Computed values

Si-I, Co substitutional, charge 0, spin 1/2, about C3v symmetry, nucleus: Si with 4 Si at 2.35 to 2.36 Å, 5.91 Å from the atom with the most spin, mean of 3 alike by HSE06 (remark: not fully relaxed; may be spin-contaminated; the isotropic part lacks core polarization) -> isotropic hyperfine constant a(²⁹Si) -13.1 MHz, ²⁹Si dipolar hyperfine coupling T (A∥ = a_iso + 2T) -1.82 MHz